Task: estimate the PET-MAD-S 1.6 (machine-learned potential) result for PbSi<sub>6</sub>C<sub>3</sub>Ge<sub>4</sub> [R3m].
Answer: formation enthalpy 0.40 eV per atom

Task: estimate the MACE-MPA-0 (machine-learned potential) result for Ag2ZnSnS4 [Ama2].
Answer: compression modulus 51 GPa

Q: What does DFT-r2SCAN give for CrFe2Ni9 [P4/mmm]?
A: The electronic density of states near the Fermi level (within about 0.4 eV) is 0.735 states/eV per atom, the spin polarization around the Fermi energy is -5.35 % and the highest spin moment of any atom is 3.208 Bohr magnetons.

Task: estimate the PBEsol+SOC result for MnFeNi<sub>4</sub>Ga<sub>2</sub> intermetallic [P4/mmm].
Answer: highest spin moment of any atom 3.307 Bohr magnetons and highest atom-resolved orbital moment m<sub>L</sub> in absolute value 0.062 Bohr magnetons

Task: estimate the TPSS result for HfPtS<sub>3</sub>Te [P3m1] (+4.5% uniaxial strain along [0001]).
Answer: 50th-percentile optical transition energy 2.814 eV

Q: What does AM05 give for Ge<sub>2</sub>SiC [R3m]?
A: The theoretical bandgap energy is 0.00 eV.

Task: estimate the SevenNet-0 (machine-learned potential) result for Ag<sub>7</sub>Bi<sub>3</sub> intermetallic [C2/m].
Answer: average volume per atom 22.4 Å^3/atom

Q: What does DFT-r2SCAN give for MgZn<sub>6</sub>Se<sub>5</sub>Te<sub>2</sub> [R3m] (+1.6% biaxial strain in the (0001) plane, other dimensions held)?
A: The m<sub>h</sub>* (harmonic average over directions) is 0.396 m_0, the energy relative to the unstrained structure is 4.858 meV atom⁻¹ and the mean in-plane stress σ<sub>∥</sub> (positive = tensile) is 1.997 GPa.

Task: estimate the rMS-RPBEl result for HfNb<sub>3</sub>Co<sub>8</sub>Cu<sub>4</sub> intermetallic [Pm-3m].
Answer: theoretical bandgap energy 0.00 eV

Q: What does vdW-DF-cx give for La<sub>5</sub>Ag<sub>4</sub>Cd intermetallic [P4/mmm] (+1% biaxial strain in the (001) plane)?
A: The theoretical bandgap energy is 0.00 eV.

Task: estimate the DFT-r2SCAN result for hafnium titanium fluoride (HfTiF<sub>6</sub>) [Fm-3m].
Answer: electronic density of states near the Fermi level (within about 0.2 eV) 0.777 states/eV per atom, spin polarization around the Fermi energy 100 % and highest spin moment of any atom 1.626 Bohr magnetons

Task: estimate the SOGGA result for NbRu<sub>2</sub>Co intermetallic [Pmm2].
Answer: average volume per atom 13.3 Å^3/atom